Crystal; Space group; Functional; Average distance d_avg from Si to the 4 nearest atoms [Å]; Average distance d_avg from C to the 4 nearest atoms [Å]
SiC; Cm; r²SCAN; 1.953; 1.861